Q: What does r²SCAN give for C22H15Cl2O6P (P1)?
A: The r2SCAN band gap before spin-orbit correction is 3.74 eV.

Task: estimate the r²SCAN result for C12H10N2O4SZn (C2/c).
Answer: r2SCAN band gap before spin-orbit correction 2.52 eV

Task: estimate the r²SCAN result for the calcium tantalum oxide Ca4Ta2O9 (Pbcn).
Answer: r2SCAN band gap before spin-orbit correction 5.11 eV

Q: What does r²SCAN give for CsTiP2S8 (Cc)?
A: The r2SCAN band gap before spin-orbit correction is 1.64 eV.

Q: What does r²SCAN give for C9H23N3Si (P-1)?
A: The r2SCAN band gap before spin-orbit correction is 4.46 eV.

Task: estimate the r²SCAN result for Cd(CH4N2S)2(SCN)2·2H2O (P-1).
Answer: r2SCAN band gap before spin-orbit correction 3.95 eV

Task: estimate the r²SCAN result for the rubidium actinium palladium oxide RbAcPdO3 (C2/m).
Answer: r2SCAN band gap before spin-orbit correction 0.51 eV

Q: What does r²SCAN give for BaCa2WN4 (Pmn21)?
A: The r2SCAN band gap before spin-orbit correction is 2.97 eV.

Task: estimate the r²SCAN result for K2Zr(PO4)2 (P-3).
Answer: r2SCAN band gap before spin-orbit correction 5.36 eV

Q: What does r²SCAN give for CaZrTeO6 (P-31c)?
A: The r2SCAN band gap before spin-orbit correction is 3.83 eV.

Measurements on ZrS2 (C6, P-3m1) find a band gap of 1.68 eV (indirect).
Task: estimate the r²SCAN result for the zirconium sulfide ZrS2 (P63mc).
Answer: r2SCAN band gap before spin-orbit correction 1.30 eV

Q: What does r²SCAN give for the hafnium zirconium nitride HfZr2N4 (Cmcm)?
A: The r2SCAN band gap before spin-orbit correction is 0.26 eV.

Q: What does r²SCAN give for C12H10Cl2HgN2 (P-1)?
A: The r2SCAN band gap before spin-orbit correction is 2.25 eV.

Q: What does r²SCAN give for ZrGeCl6 (C2/m)?
A: The r2SCAN band gap before spin-orbit correction is 2.59 eV.

Measurements on SnS (Pnma) find a band gap of 1.06 eV (single crystal, 300 K, indirect, XPS and IPES).
Task: estimate the r²SCAN result for the tin sulfide SnS (P3m1).
Answer: r2SCAN band gap before spin-orbit correction 0.39 eV

Task: estimate the r²SCAN result for Cs2(HF)(HF2)Cl (Fmm2).
Answer: r2SCAN band gap before spin-orbit correction 6.30 eV